First-principles data

Within RPBE at r²SCAN's lattice, interstitial C next to interstitial F in diamond cubic Si (space group Fd-3m) (charge -1, Cs symmetry, local vibrational mode: the 2nd highest of 3 found about its light atoms) (remark: further local modes may be missing) is found to have a harmonic wavenumber (64-site cell, one k-point) of 900 cm-1.